Task: estimate the HSE06 hybrid DFT result for CdBe3Se4 (R3m).
Answer: E_form -0.8 eV/atom